First-principles data

Crystal; Space group; Case; Theory; Result; experiment
LaPdGe2Si; I4mm; -; DFT (PBEsol); E_f -0.8 eV atom⁻¹; -
Ca2HfTiSb4; P2_1/m; superlattice with 2/2 periodicity; DFT (r2SCAN); "crystal density 6.043 g/cm3; mean nearest-neighbour (NN) spacing 2.929 angstrom; unit-cell parameter a 8.730 angstrom; length of lattice vector b 4.155 angstrom; c lattice constant 12.05 angstrom; cell angle beta (conventional cell) 93.85 degrees"; -
rock-salt calcia; -; -; DD-RSH-CAM; calculated electronic band gap 7.0 eV; band gap = 6.9 eV (direct, optical)
Hf4CN2; I-4m2; -; LAK; calculated electronic band gap 0.0 eV; -